triclinic KScHBP2O9 (P-1) | r2SCAN | strongest infrared line: 968 cm-1 | strongest infrared line's intensity: 1665 km/mol | total infrared intensity: 12722 km/mol | highest polar longitudinal frequency: 3697 cm-1
triclinic YPS4 (P-1), at 300 K | r²SCAN+rVV10 | lattice thermal conductivity (a): 3.4 W/(m K) | lattice thermal conductivity (b): 2.6 W/(m K) | lattice thermal conductivity (c): 0.88 W/(m K)
hexagonal HoAuGe (P63mc) | r²SCAN + spin-orbit coupling (remark: The undoped crystal's own electrons and holes change the coefficient by 10 μV/K or more up to 10²⁰ per cm³ at 300 K, up to 10²⁰ at 600 K and up to 10²⁰ at 900 K, and the second set's often at heavier doping and lower temperature too. Those values, of which some even have their sign reversed, hang on the overlap, and on giving electrons and holes the same relaxation time. r2SCAN can close a real gap. In the DFT code and without spin-orbit coupling, HSE06 gives these bands no gap) | undoped Seebeck coefficient (a, 300 K): -32 μV/K | undoped Seebeck coefficient (a, 600 K): -25 μV/K | undoped Seebeck coefficient (a, 900 K): -15 μV/K | undoped Seebeck coefficient (c, 300 K): -48 μV/K | undoped Seebeck coefficient (c, 600 K): -56 μV/K | undoped Seebeck coefficient (c, 900 K): -46 μV/K
Li2AgSn2 (I41/amd) | PBEsol + spin-orbit coupling | electron phonon coupling lambda: 0.31 | three lowest branches share of lambda: 25 % | superconducting temperature: 0.00 K | superconducting temperature anisotropic: 0.00 K | Sommerfeld coefficient with phonon enhancement: 3.8 mJ/(K² mol of formula units) | states of both spins at Fermi level: 0.25 per eV per atom
WC-type RuB | r2SCAN | highest phonon frequency: 718 cm-1 | mean phonon frequency: 390 cm-1 | Debye temperature of the mean phonon frequency: 748 K | widest phonon gap: 114 cm-1 | zero point energy: 72.5 meV/atom | isochoric specific heat at 298 K: 0.329 J/(g K)
hexagonal WMo2Se6 (P-6m2) | r²SCAN+rVV10 and r²SCAN | strongest infrared line: 287 cm-1 | strongest infrared line's intensity: 170 km/mol | total infrared intensity: 211 km/mol | highest polar longitudinal frequency: 355 cm-1
trigonal CaMg5Bi4 (P-3m1), hole transport | HSE06 + spin-orbit coupling | Seebeck coefficient at 300 K (doping 1e+18 per cm³): -56 μV/K | Seebeck coefficient at 300 K (doping 1e+19 per cm³): -13 μV/K | Seebeck coefficient at 300 K (doping 1e+20 per cm³): 57 μV/K
tetragonal CsAuCl3 perovskite (I4/mmm), electrons | HSE06 + spin-orbit coupling | Seebeck coefficient at 900 K (doping 1e+18 per cm³): -449 μV/K | Seebeck coefficient at 900 K (doping 1e+19 per cm³): -429 μV/K | Seebeck coefficient at 900 K (doping 1e+20 per cm³): -235 μV/K | Seebeck coefficient at 900 K (doping 1e+21 per cm³): -62 μV/K